Computed values

monoclinic Mn₃F₈ in C2/m, monoclinic; r2SCAN+U+rVV10; formation energy -2.80 eV per atom